We ran B2GP-PLYP-D3(BJ)//ωB97X-D3(BJ) on the gas-phase dissociative electron attachment e⁻ + As(SiMe3)Cl2 → As(SiMe3)Cl + Cl⁻ (remark: not checked against measurements) and found that its thermochemical threshold energy at 0 K is -0.30 eV.
When the gas-phase dissociation Zr(OtBu)2⁻ → Zr(OtBu)⁻ + OtBu is calculated with ωB97M-V//ωB97X-D3(BJ) (remark: not checked against measurements), the dissociation energy at 0 K is 5.34 eV.
When SrAlGe [P-6m2] (r2SCAN structure) is calculated with PBEsol + Boltzmann transport with a constant relaxation time (remark: the same calculation in r2SCAN missed its lab check on Hall coefficients for a constant mean free path; the lattice has imaginary phonons at 295 K in one or more functionals; the mean Hall coefficient's sign depends on the scattering that is assumed), the ordinary weak-field Hall coefficient at 295 K (negative if electron-like) (field along a) is 0.233 ×10⁻¹⁰ m³/C, the ordinary weak-field Hall coefficient at 295 K (negative if electron-like) (field along c) is -0.382 ×10⁻¹⁰ m³/C and the ordinary weak-field Hall coefficient at 295 K (negative if electron-like) (averaged over directions) is 0.028 ×10⁻¹⁰ m³/C.
When Al adatom on a freestanding h-BN monolayer is calculated with rev-vdW-DF2 (remark: such values missed their lab check), the transition level above valence band (+1/0) is 1.80 eV, the transition level relative to the vacuum level (+1/0) is -4.17 eV, the transition level above valence band (0/-1) is 4.43 eV and the transition level relative to the vacuum level (0/-1) is -1.54 eV.
When B2 MgAg [Pm-3m] ((110) top surface, current in that plane and perpendicular to [001], single crystal with fully diffuse surfaces) is calculated with r2SCAN + a Boltzmann size-effect model (remark: not checked against measurements; its bulk resistivity comes from a calculation that missed its lab check), the thin-film resistivity at 295 K (5 nm thick) is 11.1 μΩ cm, the thin-film resistivity at 295 K (10 nm thick) is 7.92 μΩ cm and the thin-film resistivity at 295 K (20 nm thick) is 5.92 μΩ cm.
When SO2 adsorbed on α-quartz SiO2(0001) with 9.7 geminal silanols per nm² (coverage 0.70 per nm², intact) is calculated with RPBE-D3//r2SCAN+rVV10 (remark: the same calculation in r2SCAN+rVV10 missed its lab check), the adsorption energy (negative if bound) is -0.19 eV.
We ran r2SCAN on an O atom (bonded to 2 In and 2 Zn; 3.62 Å from the defect) at an O vacancy (charge 0; the missing O was bonded to 4 In; nearest metals In at 1.8 Å, In at 2.0 Å, In at 2.8 Å, In at 2.8 Å and In at 3.7 Å) in amorphous indium zinc oxide with an atomic In:Zn ratio of 5:1 (remark: such values missed their lab check; a learned potential made the glass; the structure isn't a minimum in HSE06; it may ionize in a larger cell; includes a lasting rearrangement of the glass) and found that its quadrupole coupling C_Q of ¹⁷O is -3.54 MHz and its field-gradient asymmetry η is 0.77.
When wurtzite AlN co-doped with B (8.33% of cation sites) and Lu (8.33% of cation sites) (0 GPa, one Al40B4Lu4N48 quasirandom supercell, lowest of the unconstrained ferroelectric switching paths found, 48 formula units) is calculated with HSE06 on r2SCAN+rVV10 geometries, the computed band gap (at the transition state) is 4.5 eV.
When an O atom (bonded to 2 In, 1 Ga and 1 Zn; 3.92 Å from the defect) at interstitial H (charge -1; as a hydroxyl; nearest metals Ga at 2.2 Å, Ga at 2.3 Å, Ga at 2.6 Å, Zn at 2.7 Å and Ga at 2.8 Å) in amorphous InGaZnO4 (cooled at 270 K/ps) is calculated with r2SCAN (remark: not checked against measurements; a learned potential made the glass; metals trap two of the electrons, and in HSE06 such forms are almost never as stable as charge +1; includes a lasting rearrangement of the glass; without the cell's charged background, about 0.2 eV higher per unit of positive charge; with the core hole its sign may differ), the initial-state O 1s binding-energy shift (relative to its element's mean in the defect-free film) is 0.06 eV and the initial-state O 1s binding-energy shift (relative to the same atom without the defect) is 0.11 eV.
We ran rev-vdW-DF2 on the reaction AlCpI2* → AlI2* + (Cp)* on Al/Ni-terminated NiAl(110) and found that its Al-C distance in the transition state (breaking bond) is 2.95 Å, its magnitude of the transition state's imaginary frequency (rigid slab) is 23 cm-1, its net Bader charge on the adsorbate in the transition state is -0.59 e and its zero-point correction to the forward barrier is -0.04 eV.
When one Cs atom on a substrate-free 1T-PtSe2 single layer with an isolated Se vacancy in the upper atomic plane of Se is calculated with HSE06+rVV10 on r2SCAN+rVV10 geometries (remark: not checked against measurements), the barrier to pass through the sheet from where it lands (from above) is 5.68 eV and the barrier to pass through the sheet from where it lands (from below) is 5.28 eV.
When the reaction Al(CH3CH(CH2)CH3)2* → Al(CH3CH(CH2)CH3)* + CH3CH(CH2)CH3* on Al-terminated Al3Ti(110) is calculated with r2SCAN+rVV10//rev-vdW-DF2 (remark: this method puts whole depositions too far uphill), the reaction energy (each species adsorbed separately) is 0.01 eV.
We ran PBEsol on randomly placed interstitial C atoms in Rh [Fm-3m] (5.8 per 100 lattice sites) and found that its density of states at the Fermi level is 1.3 states/(eV atom).
When the gas-phase reaction SiBrI2⁻ → SiBrI + I⁻ is calculated with ωB97M-V//ωB97X-D3(BJ) (remark: not checked against measurements), the dissociation energy at 0 K is 1.70 eV.
When CH4 adsorbed on 4H-SiC(0001), with one H on each top Si atom (coverage 1.02 per nm², intact) is calculated with r2SCAN+rVV10, the net Bader charge on the adsorbate is -0.01 e and the vacuum level shift on adsorption is -0.02 eV.
We ran HISS on a S-for-O substitution in c-In2O3 (M_tot = 0 μ_B at q = +6, M_tot = 1 μ_B at q = +5) (remark: it has rearranged away from the named sites; the same atoms are lower as another defect; one charge is never the lowest (negative U); an unsure charge correction; one vibration describes it poorly; from an extrapolated curve; such values missed their lab check) and found that its Huang Rhys factor (charge +5, from the geometry of charge +6) is 89.
We ran scalar-relativistic MP2 on a two-atom system of uncharged Y and Hf in free space (ΔE = E_pair − ΣE_atom, lowest electronic state identified) (remark: not checked against measurements; lacks spin-orbit coupling, which matters here) and found that its interaction energy (1.1 Å apart) is 137.3 eV, its interaction energy (1.2 Å apart) is 88.12 eV, its interaction energy (1.3 Å apart) is 56.72 eV, its interaction energy (1.4 Å apart) is 36.44 eV, its interaction energy (1.5 Å apart) is 22.98 eV and its interaction energy (1.8 Å apart) is 4.389 eV.
We ran optB88-vdW//rev-vdW-DF2 on the bond-breaking step that turns adsorbed CHCC into adsorbed CCC plus hydrogen adatom on Al/Co-terminated CoAl(110) (remark: not checked against measurements; the program warned about an electronic state) and found that its reaction energy (each species adsorbed separately) is -0.05 eV.
We ran one-shot HSE06 on r2SCAN+rVV10 orbitals and geometries on a free-standing (01-11) film of 6 cation layers cut from hexagonal (P-3m1) La2O3 (indices based on a 3.9 × 3.9 × 6.1 Å unit cell, 2×1 supercell, coverage of 5 HF per 55 Å² on each side) (remark: not checked against measurements; sensitive to the arrangement of H; the k-mesh can miss a band edge) and found that its ionisation energy (mean of both faces) is 6.74 eV, its electron affinity (mean of both faces) is 1.16 eV and its computed band gap (counting any surface states) is 5.6 eV.
When an O vacancy (charge +1; the missing O was bonded to 1 In and 3 Zn; nearest metals Zn at 1.9 Å, Zn at 1.9 Å, Zn at 2.5 Å, In at 2.6 Å and In at 3.3 Å) in amorphous indium zinc oxide with an atomic In:Zn ratio of 1:3 is calculated with HSE06 (remark: not checked against measurements; a learned potential made the glass; it may ionize in a larger cell), the energy relative to the mean of the two neighbouring charge states (positive if this form is never stable) is 1.14 eV.
When a Co-for-Hf substitution in baddeleyite-type HfO2 (charge 0, spin 5/2, about C1 symmetry, nucleus: O with 1 Co at 2.06 Å and 3 Hf at 2.12 to 2.22 Å, 2.06 Å from the atom with the most spin) is calculated with DD-PBE0 on HSE06 geometries (remark: a lower, rearranged state exists), the isotropic ¹⁷O hyperfine coupling a is -10.7 MHz, the axial ¹⁷O hyperfine coupling b (A∥ = a + 2b) is -2.99 MHz, the quadrupole coupling eQVzz/h of ¹⁷O is -1.86 MHz and the net spin on the atom (in its Voronoi cell) is 0.087 electrons.
When (cyclopentadienyl)tris(dimethylamido)hafnium adsorbed on OH-terminated amorphous Ta2O5 (4.7 OH nm⁻²) (A = 1.27 nm², P = 10 Pa) is calculated with transition-state theory on r2SCAN+rVV10 (remark: not checked against measurements; one patch of a glass that a learned potential made; the slab has a lower form), the log10 of the equilibrium fractional coverage by the intact molecule, ignoring reactions (250 °C) is -0.2.
When HfI4 adsorbed on Si(100)-(2×1):H with one H per dimer atom (slab cell with a surface area of 1.18 nm²) is calculated with rev-vdW-DF2//r2SCAN+rVV10 (remark: not checked against measurements), the molecular adsorption energy (negative if bound) is -0.47 eV.
We ran r2SCAN on the fcc Cu(001) / Ru-terminated CsCl-type RuAl(001) junction (lower crystal first, 13:10 ratio of surface cells, max. strain 1.7%, 15° between close-packed directions of adjacent crystals) (remark: this method missed its lab check; an idealized interface; a layer is distorted or partly rebuilt; a lower structure may exist) and found that its work of adhesion (between the lower Cu and the upper RuAl) is 3.36 J/m².